DFT results

Task: estimate the GGA-PBEsol result for bismuthinite (Bi2S3) [Pnma].
Answer: highest zone-centre vibration of the computed cell 288.9 cm⁻¹

Q: What does DFT-LDA give for Si3Ge5 [P-43m]?
A: The highest zone-centre vibration of the computed cell is 410.7 cm⁻¹ and the energy of mixing from Ge and Si in the Fd-3m structure is 15.57 meV/atom.

Task: estimate the MACE-MPA-0 (machine-learned potential) result for KH2OBrCl2 [Pc] (remark: doubtful).
Answer: highest zone-centre vibration of the computed cell 3442 cm⁻¹

Task: estimate the r2SCAN meta-GGA result for diamond cubic Si.
Answer: highest zone-centre vibration of the computed cell 518.2 cm⁻¹

Q: What does SevenNet-0 (machine-learned potential) give for In3AlO6 [Cm]?
A: The highest zone-centre vibration of the computed cell is 660.6 cm⁻¹.

Task: estimate the GFN1-xTB (tight binding) result for Si5Ge3 [P-43m].
Answer: highest zone-centre vibration of the computed cell 411.9 cm⁻¹ and energy of mixing from Ge and Si in the Fd-3m structure -67.58 meV/atom

Q: What does PET-OMat-S (machine-learned potential) give for PdCuSi2Ge2 [R3m]?
A: The highest zone-centre vibration of the computed cell is 281.4 cm⁻¹.

Task: estimate the GGA-PBEsol result for CsBiF4 [R-3m].
Answer: highest zone-centre vibration of the computed cell 421.1 cm⁻¹

Q: What does SevenNet-l3i5 (machine-learned potential) give for HfGeSi2O8 [C222]?
A: The highest zone-centre vibration of the computed cell is 893.5 cm⁻¹.

Q: What does SevenNet-0 (machine-learned potential) give for YAl4N5 [I4/m]?
A: The highest zone-centre vibration of the computed cell is 756.0 cm⁻¹.

Q: What does GGA-PBEsol give for LuAlO3 [R3c]?
A: The highest zone-centre vibration of the computed cell is 732.5 cm⁻¹.

Task: estimate the GGA-PBEsol result for Ba2TiHfO6 [Fm-3m].
Answer: highest zone-centre vibration of the computed cell 789.2 cm⁻¹